First-principles data

formula	case	method	remark	result
hexagonal GaN (P63mc) with Hf substituting for 2.78% of the Ga atoms (1.2×10²¹ cm⁻³)	periodic array of neutral dopants, at the undoped r2SCAN lattice, no spin-orbit coupling	r²SCAN	the same calculation in HSE06 missed its lab check	height of the Fermi level above the valence band top 3.688 eV; increase in the optical gap ΔE_g,opt 1.550 eV; electron optical effective mass 0.469 m₀; unscreened plasma energy ħω_p 1.89 eV
wz-CdS (P6_3mc) with 2.78% I substitution on the S sublattice, 5.5×10²⁰ cm⁻³	periodic array of neutral dopants, at the undoped r2SCAN+rVV10 lattice, no spin-orbit coupling	r²SCAN	the same calculation in HSE06 missed its lab check	height of the Fermi level above the valence band top 2.600 eV; increase in the optical gap ΔE_g,opt 1.084 eV; electron optical effective mass 0.377 m₀; unscreened plasma energy ħω_p 1.42 eV
InSb:Se (F-43m, N_Se = 9.0×10²⁰ cm⁻³, 6.25% of Sb sites)	periodic array of neutral dopants, at the undoped r2SCAN+rVV10 lattice, no spin-orbit coupling	TASK on r2SCAN geometries	the same calculation in HSE06 missed its lab check; the Fermi level is uncertain; the sampled k-points may miss some valleys	height of the Fermi level above the valence band top 1.425 eV; increase in the optical gap ΔE_g,opt 1.119 eV
In2O3:Br (Ia-3, 4.17% of O sites, [Br] = 1.9×10²¹ cm⁻³)	periodic array of neutral dopants, at the undoped r2SCAN lattice, no spin-orbit coupling	HSE06 on r2SCAN geometries	this method missed its lab check	height of the Fermi level above the valence band top 4.205 eV; increase in the optical gap ΔE_g,opt 1.644 eV; electron optical effective mass 0.432 m₀; unscreened plasma energy ħω_p 2.47 eV
GaP:Sn (F-43m, N_Sn = 7.7×10²⁰ cm⁻³, 3.12% of Ga sites)	periodic array of neutral dopants, at the undoped r2SCAN lattice, no spin-orbit coupling	LAK on r2SCAN geometries	the same calculation in HSE06 missed its lab check; the sampled k-points may miss some valleys	height of the Fermi level above the valence band top 2.410 eV; electron optical effective mass 0.467 m₀; unscreened plasma energy ħω_p 1.51 eV
α-Ga2O3 (R-3c) containing 1.3×10²¹ cm⁻³ substitutional Ge on Ga sites (3.12% site fraction)	periodic array of neutral dopants, at the undoped r2SCAN lattice, no spin-orbit coupling	r²SCAN	the same calculation in HSE06 missed its lab check	height of the Fermi level above the valence band top 4.683 eV; electron optical effective mass 0.439 m₀; unscreened plasma energy ħω_p 2.02 eV
cubic SrTiO3 (Pm-3m) with Nb on 3.7% of the Ti sites (6.2×10²⁰ cm⁻³)	periodic array of neutral dopants, at the undoped r2SCAN lattice, no spin-orbit coupling	LAK on r2SCAN geometries	the same calculation in HSE06 missed its lab check; forms that distort the whole host were lower	height of the Fermi level above the valence band top 2.650 eV; electron optical effective mass 0.733 m₀; unscreened plasma energy ħω_p 1.08 eV
CdTe:Cl (F-43m, N_Cl = 4.5×10²⁰ cm⁻³, 3.12% of Te sites)	periodic array of neutral dopants, at the undoped r2SCAN+rVV10 lattice, no spin-orbit coupling	TASK on r2SCAN geometries	the same calculation in HSE06 missed its lab check; the Fermi level is uncertain; the sampled k-points may miss some valleys	height of the Fermi level above the valence band top 2.734 eV; increase in the optical gap ΔE_g,opt 0.861 eV
GaSb:Te (F-43m, N_Te = 5.5×10²⁰ cm⁻³, 3.12% of Sb sites)	periodic array of neutral dopants, at the undoped r2SCAN+rVV10 lattice, no spin-orbit coupling	TASK on r2SCAN geometries	the same calculation in HSE06 missed its lab check; the sampled k-points may miss some valleys	height of the Fermi level above the valence band top 1.423 eV; increase in the optical gap ΔE_g,opt 0.592 eV; electron optical effective mass 0.181 m₀; unscreened plasma energy ħω_p 2.05 eV
α-Ga2O3 (R-3c) containing 1.3×10²¹ cm⁻³ substitutional Hf on Ga sites (3.12% site fraction)	periodic array of neutral dopants, at the undoped r2SCAN lattice, no spin-orbit coupling	HSE06 on r2SCAN geometries	this method missed its lab check	height of the Fermi level above the valence band top 5.902 eV; electron optical effective mass 0.421 m₀; unscreened plasma energy ħω_p 2.06 eV
InSb:Sn (F-43m, N_Sn = 2.3×10²⁰ cm⁻³, 1.56% of In sites)	periodic array of neutral dopants, at the undoped r2SCAN+rVV10 lattice, no spin-orbit coupling	TASK on r2SCAN geometries	the same calculation in HSE06 missed its lab check; the sampled k-points may miss some valleys	height of the Fermi level above the valence band top 1.275 eV; increase in the optical gap ΔE_g,opt 0.935 eV; electron optical effective mass 0.175 m₀; unscreened plasma energy ħω_p 1.33 eV
hexagonal ZnO (P63mc) with V substituting for 2.78% of the Zn atoms (1.2×10²¹ cm⁻³)	periodic array of neutral dopants, at the undoped r2SCAN lattice, no spin-orbit coupling	HSE06 on r2SCAN geometries	this method missed its lab check	height of the Fermi level above the valence band top 3.614 eV; increase in the optical gap ΔE_g,opt 1.230 eV; electron optical effective mass 0.446 m₀; unscreened plasma energy ħω_p 1.91 eV